Calculated properties

Crystal	Space group	Case	Functional	Remark	Result
Zr2PdNi3In2	P-4m2	substitutional titanium impurity at the zirconium site (Ti(Zr)), 1 of 8 replaced	r2SCAN+rVV10	-	ΔE_sub 0.40 eV
ordered Ga0.5Al0.5P0.875As0.125	Cm	substitutional silicon impurity at the phosphorus site (Si(P)) (site 6 of 7), 1 of 21 replaced	r²SCAN	-	unit-cell parameter a 14.47 Å; b 3.862 Å; c 13.45 Å; average bond length at the dopant site (4 nearest neighbors) 2.404 Å; relative variation of the volume per atom 0.484 %
Co3Pt4Cu	P4/mmm	(110) facet, t_film = 3.8 Å	optB88-vdW	doubtful: it includes the strain energy of another functional's geometry	E_surf 2.39 J/m2
M-YTaO4	C2/c	substitutional barium impurity at the tantalum site (Ba(Ta)), 1 of 4 replaced	r²SCAN	-	unit-cell parameter a 7.394 Å; b 11.30 Å; c 5.307 Å; average bond length at the dopant site (4 nearest neighbors) 2.547 Å; relative variation of the volume per atom 7.209 %
HfZr2NbN4	P2/m	substitutional oxygen impurity at the nitrogen site (O(N)) (next to 2 Hf, 1 Nb and 3 Zr), 1 of 16 replaced	SevenNet-0 (machine-learned potential)	-	ΔE_sub -1.26 eV
WMoS2Te2	R3m	Cr substituting for Mo, 1 in 4	r²SCAN	doubtful	total magnetic moment per cell 0.222 μ_B; largest local spin magnetic moment μ_spin 1.931 μ_B
YNiIn2	Cmcm	(001) facet, t_film = 3.6 Å	LDA	-	work function 4.15 eV
In2GaP3	Pmn21	neutral Ga vacancy, 24-atom cell, from the pure elements	TPSS	doubtful: it includes the strain energy of another functional's geometry	E_form 3.36 eV
NbW3S8	Pm	sheet, 1 layer	HSE06+D3(BJ)	-	work function 6.02 eV
In6TeS3Se2	P3m1	P substituting for S (site 2 of 3), 1 in 9	rVV10	-	calculated HOMO-LUMO energy gap ΔE_HL 0.000 eV
Ti6TaCo5	Immm	-	r²SCAN	doubtful	lowest zone-centre optic mode frequency (negative when imaginary) 118.9 cm^-1
ordered Mg0.5Cd0.5Se	P3m1	substitutional phosphorus impurity at the selenium site (P(Se)) (site 5 of 6), 1 of 24 replaced	M05	doubtful: the result may have an error that comes from the set-up or the analysis	calculated largest E_g near the Fermi energy 1.655 eV
LaAlB2O6	R-3	-	SevenNet-0+D3(BJ) (machine-learned potential)	-	elastic tensor component C44 46.29 GPa; isotropic Poisson ratio (VRH) 0.316
Ti2Ge	I4/mcm	(101) surface, 7.8 Å film	SCAN+rVV10	doubtful: it includes the strain energy of another functional's geometry	E_surf 2.23 J/m2
CdSn4Se5	-	(001) film, around 15 Å thick, {100} surface in the parent cubic setting, substitutional Te on the outermost Se sites	LDA	doubtful	work function 4.38 eV
ordered Sr0.25Ca0.75Ag	Pmm2	-	AM05	-	DOS within ~0.4 eV of E_F 0.546 states/eV per atom